First-principles data

At the r2SCAN level, La3Ni2Au2 (C2/m, no. 12) shows an elastic constant (C46) of -2.2 GPa.
According to HSE06, Co3Mn(PO4)4 (Pm) has a sizes of the largest moments within atomic spheres (Mn) of 3.27 μB, a sizes of the largest moments within atomic spheres (Co) of 3.07 μB and a sizes of the largest moments within atomic spheres (O) of 0.15 μB.
At the HSE06 level, C14H6Dy2K2O18 (P-1, no. 2) (remark: 4f levels left out) shows a calculated least direct gap of 4.52 eV.
According to r2SCAN, ScRu2 (Fd-3m, no. 227) has a volume of 16.2 Å³ per atom.